First-principles data

Crystal	Symmetry	Theory	Remark	Result
Cr2MoW3	P4/mmm, #123	PET-OMat-S (machine-learned potential)	-	G_VRH 121.5 GPa; Hill-averaged Young's modulus 316.5 GPa; elastic tensor component C11 463.6 GPa; elastic tensor component C12 165.5 GPa; elastic tensor component C13 170.2 GPa; elastic tensor component C33 468.5 GPa
CuIn2Se3Cl	Cm	SevenNet-l3i5 (machine-learned potential)	-	G_VRH 10.91 GPa; Hill-averaged Young's modulus 28.23 GPa; Poisson's ratio (Voigt–Reuss–Hill average) 0.294; v_L (polycrystal) 2.836 km/s; polycrystalline shear wave velocity 1.531 km/s; Debye temperature Θ_D from the average sound velocity 165.9 K
LiNaO4PdZn	P2/m, #10	DFT-PBEsol	-	G_VRH 41.71 GPa; Hill-averaged Young's modulus 111.0 GPa; Γ-point frequency of the computational cell's topmost phonon branch 513.0 cm^-1; Poisson's ratio (Voigt–Reuss–Hill average) 0.330; v_L (polycrystal) 5.543 km/s; polycrystalline shear wave velocity 2.792 km/s
AgAlMo8Nb4Ti2	C2/m, #12	PET-OMat-S (machine-learned potential)	-	G_VRH 43.13 GPa; Hill-averaged Young's modulus 120.0 GPa; Γ-point frequency of the computational cell's topmost phonon branch 309.4 cm^-1; E_mix (ref. TiNb2Mo4Al and TiNb2Mo4Ag, both R-3m) -1.373 meV/atom; Poisson's ratio (Voigt–Reuss–Hill average) 0.391; v_L (polycrystal) 5.276 km/s
Ba4CuAgAu2O8	I4/mmm	MACE-MPA-0 (machine-learned potential)	-	G_VRH 14.49 GPa; Hill-averaged Young's modulus 39.81 GPa; Γ-point frequency of the computational cell's topmost phonon branch 547.5 cm^-1; E_mix (ref. Ba2CuAuO4 and Ba2AgAuO4, both P4/mmm) -8.443 meV/atom; Poisson's ratio (Voigt–Reuss–Hill average) 0.374
As4GaIn4P	Cm, #8	DFT-PBEsol	-	G_VRH 29.89 GPa; Hill-averaged Young's modulus 76.87 GPa; Poisson's ratio (Voigt–Reuss–Hill average) 0.286; empirically estimated Vickers hardness 4.513 GPa; v_L (polycrystal) 4.297 km/s; polycrystalline shear wave velocity 2.352 km/s
MgYSc4	P4/mmm	PET-OMat-S (machine-learned potential)	-	G_VRH 20.20 GPa; Hill-averaged Young's modulus 52.82 GPa; elastic tensor component C11 76.86 GPa; elastic tensor component C12 21.36 GPa; elastic tensor component C13 40.27 GPa; elastic tensor component C33 54.06 GPa
LaAu3Ge	Cm	PET-OMat-S (machine-learned potential)	-	G_VRH 16.51 GPa; Hill-averaged Young's modulus 46.55 GPa; Poisson's ratio (Voigt–Reuss–Hill average) 0.410; v_L (polycrystal) 2.984 km/s; polycrystalline shear wave velocity 1.166 km/s; Debye temperature Θ_D from the average sound velocity 140.5 K
GeTaTi	P-62m, #189	MACE-MPA-0 (machine-learned potential)	-	G_VRH 97.21 GPa; Hill-averaged Young's modulus 250.1 GPa; elastic tensor component C11 314.8 GPa; elastic tensor component C12 140.2 GPa; elastic tensor component C13 144.2 GPa; elastic tensor component C33 274.4 GPa
Cl6HgK2Mn	P-1, #2	PET-OMat-S (machine-learned potential)	not the ground state	G_VRH 5.76 GPa; Hill-averaged Young's modulus 15.45 GPa; Poisson's ratio (Voigt–Reuss–Hill average) 0.341; v_L (polycrystal) 2.685 km/s; polycrystalline shear wave velocity 1.319 km/s; Debye temperature Θ_D from the average sound velocity 146.3 K
HNa2PZn	P2_1/m, #11	PET-MAD-S 1.6 (machine-learned potential)	-	G_VRH 23.69 GPa; Hill-averaged Young's modulus 58.06 GPa; Poisson's ratio (Voigt–Reuss–Hill average) 0.226; v_L (polycrystal) 4.874 km/s; polycrystalline shear wave velocity 2.902 km/s; Debye temperature Θ_D from the average sound velocity 372.5 K
AlGaNiY	Cmc2_1, #36	MACE-MPA-0 (machine-learned potential)	-	G_VRH 47.19 GPa; Hill-averaged Young's modulus 118.5 GPa; E_mix (ref. YNiGa2 and YNiAl2, both Cmcm) 4.727 meV/atom; Poisson's ratio (Voigt–Reuss–Hill average) 0.255; v_L (polycrystal) 4.987 km/s; polycrystalline shear wave velocity 2.859 km/s